Simulation summary

hydroxylated monoclinic HfO2(-111), with 2.3 terminal OH and 2.3 bridging OH per nm², reaction MoCl5 → MoCl4* + Cl* at a full inhibitor layer of aniline (bound by aniline + OH* → C6H6N* + H2O; 4.6 per nm²), 1.31 nm² cell, gas at 10 Pa by transition-state theory on HSE06-D3(BJ)//r²SCAN+rVV10 (remark: not checked against measurements; from a constrained structure, not a true saddle; the final products' energy is unknown; with estimated vibrations) -> log10 of the net rate per site in s⁻¹ at 250 °C, for this reaction in the absence of competing ones -50.1, log10 of the net rate per site in s⁻¹ at 400 °C, for this reaction in the absence of competing ones -39.1, log10 of the net rate per site in s⁻¹ at 550 °C, for this reaction in the absence of competing ones -32.1
clean Ru(0001), reaction HfCl4 → HfCl3* + Cl* at a full inhibitor layer of 1,2-ethanedithiol (bound by ethanedithiol → C2H5S2* + ½ H2; 3.2 per nm²), less one molecule per cell,, A = 1.57 nm², P = 10 Pa by transition-state theory on optB88-vdW//r²SCAN+rVV10 (remark: not checked against measurements; from a constrained structure, not a true saddle; with estimated vibrations) -> Arrhenius activation energy referenced to the adsorbed state at 250 °C 0.25 eV, log10 of the forward rate constant from the adsorbed state (s⁻¹) at 250 °C 10.7, log10 of the rate constant of the reverse reaction in s⁻¹ at 250 °C 9.4, log10(forward TOF / s⁻¹) at 250 °C, without the back reaction 4.1
clean W(110), ZrCl4 adsorbed on a full inhibitor layer of aniline (bound by aniline → C6H6N* + ½ H2; 2.7 per nm²), A = 1.48 nm², P = 10 Pa by transition-state theory on r²SCAN+rVV10 (remark: not checked against measurements; with estimated vibrations) -> log10 of the equilibrium site occupancy (fraction of sites) by the intact molecule at 250 °C, neglecting reactions -6.8
bare (100) face of TiN, reaction [C11H19O2]* + Mo(CO)6 → [C11H19O2]Mo(CO)5* + CO at a full inhibitor layer of 2,2,6,6-tetramethyl-3,5-heptanedione (enol) (bound by Hthd → C11H19O2* + ½ H2; 1.7 per nm²), less one molecule per cell,, A = 1.78 nm², P = 10 Pa by transition-state theory on r²SCAN+rVV10 (remark: not checked against measurements; a lower path may exist; from a constrained structure, not a true saddle; its electronic state is in doubt; the final products' energy is unknown; with estimated vibrations) -> log10 of the net rate per site in s⁻¹ at 150 °C, for this reaction in the absence of competing ones -34.0, log10 of the net rate per site in s⁻¹ at 250 °C, for this reaction in the absence of competing ones -25.0, log10 of the net rate per site in s⁻¹ at 350 °C, for this reaction in the absence of competing ones -20.2
a-SiO2 with a surface OH coverage of 4.1 per nm², tetrakis(dimethylamido)hafnium adsorbed on a full inhibitor layer of (dimethylamino)dimethyl(octyl)silane (bound by SiMe2(nOct)(NMe2) + H* → SiC10H23* + C2H7N; 2.8 per nm²), A = 1.45 nm², P = 10 Pa by transition-state theory on ωB97M-V//r²SCAN+rVV10 (remark: not checked against measurements; one patch of a glass that a learned potential made; the slab has a lower form; with estimated vibrations) -> log10 of the equilibrium site occupancy (fraction of sites) by the intact molecule at 250 °C, neglecting reactions -4.9
clean Cu(111), reaction Ru(tmm)(CO)3 → Ru(tmm)(CO)2* + CO* (Ru(tmm)(CO)3 = tricarbonyl(trimethylenemethane)ruthenium) at a full inhibitor layer of imidazole (bound by imidazole → C3H3N2* + ½ H2; 6.1 per nm²), in-plane cell area 1.48 nm² by rev-vdW-DF2//r²SCAN+rVV10 (remark: not checked against measurements; a product has no bond to the surface, and might desorb; a surface atom is drawn up, over an unknown barrier) -> ΔE_rxn (separated reactants → adsorbed products) 1.34 eV
silicon (100)-(2×1) surface in which every dimer carries one NH2 group and one hydrogen atom (NH2 always on the same side of the row), reaction Si-H* + MoO2Cl2 → Si-(MoO2Cl2·H)*, A = 1.18 nm², P = 10 Pa by transition-state theory on rev-vdW-DF2//r²SCAN+rVV10 (remark: this method missed its lab check on sticking probabilities; an approximate top, which may be no true saddle) -> log10 of the forward rate constant from the adsorbed state (s⁻¹) at 250 °C 4.7